Task: estimate the r2SCAN+rVV10 result for a Ru atom (bonded to 10 C) of intact adsorbed Ru(EtCp)2 on hydroxylated monoclinic ZrO2(-111), with 4.5 bridging OH per nm² (coverage 0.75 per nm²).
Answer: shortest Ru–C bond length 2.16 Å, largest bonded Ru–C distance 2.19 Å and height z (z = 0 at the top heavy atom of the adsorbate-free surface) 3.3 Å

Task: estimate the r2SCAN+rVV10 result for a Ru atom (in C7H9Ru; bonded to 5 C, and to 3 Ru of the surface) of the adsorbed product of the step Ru(EtCp)2 → Ru(EtCp)* + EtCp* on bare Ru(0001) slab (at a coverage of 0.99/nm²) (remark: the product may have lower forms).
Answer: shortest Ru–C bond length 2.26 Å, largest bonded Ru–C distance 2.31 Å, shortest bond length Ru-Ru (to the surface) 2.41 Å, longest bond length Ru-Ru (to the surface) 2.47 Å and height z (z = 0 at the top heavy atom of the adsorbate-free surface) 1.8 Å